According to r2SCAN+rVV10, Tl2BaTe2 (space group R-3m) has a bulk modulus B_0 of 25 GPa.

According to r2SCAN meta-GGA, CaSiSe3 (space group P21/c) has an E_g (r2SCAN, no SOC) of 2.24 eV.